Simulation summary

Crystal; Space group; System; Theory; Remark; Axial ⁹¹Zr hyperfine coupling b (A∥ = a + 2b) [MHz]
baddeleyite (ZrO2); -; pair made of lanthanum at the zirconium position and a hydrogen interstitial (La_{Zr}–H_{i}), charge -1, spin 1/2, about C1 symmetry, nucleus: Zr with 7 O at 2.04 to 2.26 Å, 3.34 Å from the atom with the most spin; hybrid DFT (HSE06); "hardly checked against measurements for such a metal; this charge is never the stable one; the orbital term is left out, and may be large; the isotropic part lacks core polarization"; -1.61
HfZrO4; #7; pair made of aluminum at the hafnium position and nitrogen at the oxygen position (Al_{Hf}–N_{O}), polar orthorhombic phase, Hf and Zr in alternate (001) planes, charge -1, spin 1/2, on the O site with 2 Hf and 1 Zr at a mean 2.11 Å, about C1 symmetry, nucleus: Zr with 6 O at 2.01 to 2.34 Å and 1 N at 2.25 Å, 2.25 Å from the atom with the most spin; PBEsol on HSE06 geometries; "this charge is never the stable one; the isotropic part lacks core polarization"; -1.08